Q: What does r²SCAN give for Mn3Sn2Se2 in No. 166 (in the ferromagnetic phase)?
A: The computed electronic band gap is 0.00 eV.